Calculated properties

At the PBE+D3(BJ) level, trigonal In3PSb2 (P3m1) shows a DOS near EF (about ±0.4 eV) of 0.070 states/eV per atom.

At the revTPSS level, a sheet of Sn2S3Se (Pmc21) (2 layers) (remark: doubtful) shows an IP of 6.50 eV.

According to PBEsol, the (11-20) surface of NbMoN2 (P-6m2) (4.3 Å film) has a work function φ of 3.90 eV.

At the rev-vdW-DF2 level, a (110) film of CoFe (about 8 Å thick, with Pt for the outermost Fe) shows a work function φ of 5.53 eV.